Calculated properties

LDA gives tetragonal BaFe2As2 (remark: doubtful) a density of states within about 0.4 eV of the Fermi level of 0.800 states/eV per atom.
PET-OMat-S (machine-learned potential) predicts that Fe2Co4InAl in R-3m has a bulk modulus of 176 GPa.
PBE gives YBiSbO4Br in I4/mmm (remark: doubtful: it includes the strain energy of another functional's geometry) a formation energy of -1.94 eV per atom.
HSE06@PBE predicts that a 2D sheet of SnZnSSe in R3m (3 layers thick) has a calculated band gap of 1.51 eV.
r²SCAN predicts that MoTe4Br in P-1 has a mean electron effective mass of 0.44 electron masses.
PBEsol gives the (100) surface of Zr3Ga2 in P4/mbm (7.3 Å thick film) a mean distance to the nearest neighbour of 2.715 Å, a distance between the film's outermost nuclei of 5.809 Å and a shortest distance between two atoms of 2.611 Å.
r²SCAN gives the (11-20) surface of PdSe in P63/mmc (3.8 Å thick film) a work function of 4.81 eV.
r2SCAN0 predicts that SiGe7 in P-43m has a calculated widest gap near the Fermi level of 1.632 eV and a calculated gap between filled and empty levels of 1.632 eV.